Simulation summary

A neutral Ca-on-Sr antisite defect (CaSr) (site 2 of 2) in orthorhombic Sr4CaCl10 [No. 71] (simulation box of 30 atoms) was studied in DFT-PBEsol, where its calculated max. energy gap near EF equals 5.104 eV and its calculated energy of the lowest unoccupied state relative to the highest occupied state equals 5.104 eV.

rhombohedral Na2HCl [No. 166] ((0001) biaxial strain ε = -0.8% (a {111} plane of the underlying cubic structure)) was studied in SCAN, where its calculated max. energy gap near EF equals 4.622 eV and its calculated energy of the lowest unoccupied state relative to the highest occupied state equals 4.622 eV.

Within DFT-r2SCAN, stannite Cu2HgSiTe4 [No. 121] is found to have a calculated max. energy gap near EF of 0.289 eV and a calculated energy of the lowest unoccupied state relative to the highest occupied state of 0.289 eV.

Within DFT-HSE06, a neutral Te vacancy defect (VTe) (next to 6 Ge) in hexagonal Ge2Bi2Te5 (simulation box of 36 atoms) is found to have a calculated max. energy gap near EF of 0.426 eV and a calculated energy of the lowest unoccupied state relative to the highest occupied state of 0.141 eV.

In the lab, undoped SiO2 (phase not stated) shows a band gap of 9.0 eV (indirect). A N dopant on an O site (NO) (site 2 of 3) in moganite (SiO2) [No. 15] (8.33% N doping) was studied in AM05, where its calculated max. energy gap near EF equals 4.268 eV and its calculated energy of the lowest unoccupied state relative to the highest occupied state equals 0.418 eV.

Within PBE0, a neutral In-on-P antisite (next to 1 Al and 3 In) in In3AlGa2P6 [P31m] (36-atom cell) (remark: doubtful) is found to have a calculated max. energy gap near EF of 1.192 eV and a net magnetic moment of the simulation cell (spin only) of 2 μ_B.

As measured, Mn0.5Cd0.5S (alloy) has an optical gap of 2.24 eV (powder, direct-gap plot, (αhν)^2, diffuse reflectance Tauc plot). Within DFT-PBEsol, rhombohedral CdMnS2 [No. 160] is found to have a calculated max. energy gap near EF of 0.309 eV and a calculated energy of the lowest unoccupied state relative to the highest occupied state of 0.309 eV.

Within DFT-PBE, F substituting for O (next to 3 In and 1 Mg) in MgCdIn4O8 [F-43m] (12.5% F) is found to have a calculated max. energy gap near EF of 1.033 eV and a calculated energy of the lowest unoccupied state relative to the highest occupied state of 0.000 eV.